Calculated properties

With DFT-HSE06, we obtain for a Si vacancy near the SiO2/Si(110) interface (6.7 Å into the Si from interface 1, at a site bonded to 4 Si) (remark: one site in one model; this method missed its lab check) an isotropic Si-29 hyperfine coupling of the atom with the most spin (charge state -1) of -350.5 MHz.

With DFT-HSE06, we obtain for interstitial oxygen near the interface of SiO2 on Si3N4 (2.9 Å into the amorphous Si3N4 from interface 1, bonded to 2 Si at charge +1, bonded to 2 Si at charge -2) (remark: one site in one model; this method missed its lab check) an isotropic Si-29 hyperfine coupling of the atom with the most spin (charge state -1) of -177.2 MHz.

Calculations on near-interface H interstitial in Si4O5N2/Si(001) (0.9 Å into the Si from interface 2, bonded to 1 N at charge +1, bonded to 1 Si at charge -1) with DFT-HSE06 (remark: one site in one model; this method missed its lab check) yield an isotropic Si-29 hyperfine coupling of the atom with the most spin (charge state 0) of -220.5 MHz.

With DFT-HSE06, we obtain for an O vacancy near the interface of SiO2 on the polar faces of 4H-SiC (1.7 Å into the amorphous SiO2 from interface 2, the C face, (000-1), of 4H-SiC against SiO2, at a site bonded to 2 Si) (remark: one site in one model; this method missed its lab check) an isotropic Si-29 hyperfine coupling of the atom with the most spin (charge state -1) of -1029.3 MHz.

With DFT-HSE06, we obtain for an O vacancy near the interface of HfO2 on SiO2 on Si(001) (2.6 Å into the amorphous SiO2 from interface 3, the second interface of SiO2 with HfO2, at a site bonded to 1 Hf + 1 Si) (remark: one site in one model; this method missed its lab check) an isotropic Si-29 hyperfine coupling of the atom with the most spin (charge state +1) of -645.3 MHz.

With DFT-HSE06, we obtain for an O vacancy near the interface of SiO2 on Si0.75Ge0.25(001) strained to Si (0.7 Å into the amorphous SiO2 from interface 2, at a site bonded to 2 Si) (remark: one site in one model; this method missed its lab check) an isotropic Si-29 hyperfine coupling of the atom with the most spin (charge state +1) of -409.3 MHz.

Calculations on an O vacancy near the interface of SiO2 on the polar faces of GaN (5.8 Å into the amorphous SiO2 from interface 1, the Ga face, (0001), of GaN against SiO2, at a site bonded to 2 Si) with DFT-HSE06 (remark: one site in one model; this method missed its lab check) yield an isotropic Si-29 hyperfine coupling of the atom with the most spin (charge state +1) of -1134.2 MHz.